Q: What does DFT (r2SCAN) give for Hf6Ge4Si4SbTe in Pmm2?
A: The heat of formation is -0.63 eV/atom.

Q: What does optB86b-vdW give for ordered BSe0.5S0.5 in P3m1?
A: The heat of formation is -0.28 eV/atom.